Crystal & Symmetry & System & Functional & Remark & Result \\
\hline
one Ca atom adsorbed on free-standing monolayer h-BN perforated by a six-atom (one-ring) hole & - & where it lands, in a periodic sheet of 66 atoms & r²SCAN+rVV10 & - & highest occupied molecular orbital (HOMO) energy with respect to the vacuum on the atom's side of the sheet -5.06 eV; E_LUMO vs. vacuum level on the side with the atom -2.92 eV \\
4H-silicon carbide & - & Ga–C complex (Ga(Si)–Cᵢ), 4H polytype, charge 0, spin 1/2, on the quasi-cubic site of Si, about Cs symmetry & DFT-HSE06 & - & total spin population on the C atoms 0.78 electrons; total spin population on the Ga atoms 0.00 electrons; total spin population on the Si atoms 0.23 electrons \\
in-diffusion of C at Si/Ti-terminated C54-TiSi₂(131) & - & axes a < b < c, 1.4 C atoms/nm², from its most stable site on the surface to that up to 2.15 Å deep & BEEF-vdW + harmonic transition-state theory on rescaled rev-vdW-DF2 geometries and vibrations & not checked against measurements; the highest saddle may be that of a move along the surface; rough, as the saddle is mainly a motion of other atoms; the saddle leads to a state with a displaced host atom & decimal logarithm of the rate constant k in reciprocal seconds at 200 °C 6.1; decimal logarithm of the rate constant k in reciprocal seconds at 300 °C 7.2; decimal logarithm of the rate constant k in reciprocal seconds at 400 °C 8.1 \\
hydroxylated monoclinic HfO2(001), with 7.6 bridging OH per nm², then modified (OH replaced by Cl: 0.9 per nm²) & - & recoil ejection of HfCl from the surface, kick along the outward normal to the group HfCl as a whole with ligands that it shared with its neighbours, which has 5 Hf-O and 1 Cl-Hf bonds to the surface and whose Hf lies 1.80 Å below the highest atom, 1.06 nm² cell at 0 K, one trajectory after a recoil of 18.21 eV, the departing fragment being the kicked atoms with any ligands that hung on them, less any that have broken away & r²SCAN molecular dynamics & may be off, as the trajectory didn't conserve energy well & largest surface-ward force on the departing fragment 6.58 eV/Å; rise of the departing fragment at the peak restoring force 2.35 Å \\
HCOOH* + Br* → HCOO* + HBr* over Mo(321) at an Br precoverage of 6.3 per nm² & - & 1.11 nm² cell & r²SCAN+rVV10//rev-vdW-DF2 & not checked against measurements & reaction energy at infinite separation of the adsorbed species 1.25 eV \\
GaAs & F-43m & Au on Ga's site at the As core of the 30° Shockley partial, Burgers vector 1/6⟨112⟩, line along ⟨110⟩, glide plane (111), core structure: glide set, with its core atoms paired along the line, one defect per 16.0 Å of line & HSE06 on r²SCAN geometries & not checked against measurements & lowest-formation-energy charge state in the dislocation core, E_F at midgap -1 e; equilibrium charge state q in the bulk for E_F = E_VBM + E_g/2 -1 e; Fermi level above the bulk VBM at which the defect in the bulk changes between charge states +1 and 0 0.02 eV; Fermi level above the bulk VBM at which the defect in the bulk changes between charge states 0 and -1 0.36 eV; Fermi level above the bulk VBM at which the defect in the bulk changes between charge states -1 and -2 0.70 eV \\
reaction Hf(N(CH3)2)(NH2)(Cp)* → Hf(N(CH3)2)Cp(NH)* + H* on Hf/N-terminated HfN(100) & - & - & RPBE//rev-vdW-DF2 & this method puts whole depositions too far uphill & reaction energy at infinite separation of the adsorbed species -0.66 eV \\
polar orthorhombic (Pca21) ZrO2 with Ca on 6.25% of the cation sites and Ta on 12.5% of the cation sites & - & stress-free, one quasi-random Zr26Ta4Ca2O64 cell, uniform polarization reversal with oxygen crossing the cation planes, through Pbcm & DFT (LDA) & the same calculation in r2SCAN+rVV10 missed its lab check; real films switch at far lower fields & ideal coercive field from the steepest point of the switching energy profile, forward 15.8 MV/cm; ideal coercive field from the steepest point of the switching energy profile, backward 17.9 MV/cm \\
bare, unpassivated (1̄11) surface of the monoclinic polymorph of ZrO₂ & - & C atom (in C2F3O2; bonded to 2 O and C) of reacted CF3COOH (split into C2F3O2 (on Zr) and H (on O)), coverage 0.75 per nm² & r²SCAN on r²SCAN+rVV10 geometries & other products may be lower & ground-state q_Bader(C) 1.78 e \\
hafnium & P6₃/mmc & substitutional Y (YHf) & PBEsol on r²SCAN geometries & not checked against measurements & E_sol(Y) vs. bulk Y 0.40 eV \\
α-quartz silicon dioxide & P3₂21 & Zr–Cu complex (Zr(Si)–Cuᵢ), charge +2, spin 1/2, about C1 symmetry, nucleus: O with 1 Si at 1.65 Å, 1 Zr at 2.03 Å and 1 Cu at 2.05 Å, 2.05 Å from the atom with the most spin & DD-PBE0 on HSE06 geometries & - & ¹⁷O hyperfine coupling (A_xx + A_yy + A_zz)/3 -34.3 MHz; anisotropic ¹⁷O hyperfine coupling constant b (A∥ = a + 2b) -8.42 MHz; eQV_zz/h at the ¹⁷O nucleus 3.46 MHz; Voronoi spin population of the atom 0.041 electrons \\
tantalum diboride & P6/mmm & Cr interstitial (Crᵢ) & DFT-r2SCAN & not checked against measurements; the ideal crystal is unstable in this method; it pushes an atom of B off its site & E_sol(Cr) vs. bulk Cr 6.82 eV \\